Formula  Symmetry  Case  Theory  Remark  Formation energy [eV]
YAuSi  No. 186  neutral missing Au atom, 24-atom cell, from the pure elements  WC  doubtful: it includes the strain energy of another functional's geometry  2.20
Y4In2O  No. 139  neutral Y-on-In antisite defect, 35-atom cell, from the pure elements  SevenNet-l3i5 (machine-learned potential)  -  1.89